Compound, System, Method, Remark, Result
pristine (-111) facet of m-HfO2, "one impact of a neutral 50 eV Ar atom, 30° from the surface normal, b = 1.97 Å from O (1.0 Å below top) and b = 0.48 Å from Hf (1.5 Å below top), T_slab = 0 K, depth below the uppermost host atom, negative above", r²SCAN molecular dynamics, "one trajectory, not a mean", slab kinetic energy at 27.9 fs 5.78 eV; slab kinetic energy at 40.9 fs 18.80 eV; slab kinetic energy at 52.3 fs 13.62 eV; slab kinetic energy at 58 fs 11.79 eV; slab kinetic energy at 69.4 fs 9.33 eV; slab kinetic energy at 110.6 fs 8.36 eV
"Si(100)-(2×1), with one Cl on each dimer atom", "one impact of a neutral 25 eV Ne atom, incident along the normal, on a line that passes 1.91 Å from Si 1.2 Å below the top and 0.14 Å from Si 2.5 Å below the top, slab at 0 K, depths below the host's highest atom, negative above it", r²SCAN molecular dynamics, "one trajectory, not a mean", slab kinetic energy at 0.8 fs 0.00 eV; slab kinetic energy at 5 fs 0.00 eV; slab kinetic energy at 9.3 fs 0.00 eV; slab kinetic energy at 13.5 fs 0.01 eV; slab kinetic energy at 17.7 fs 0.01 eV; slab kinetic energy at 21.9 fs 0.02 eV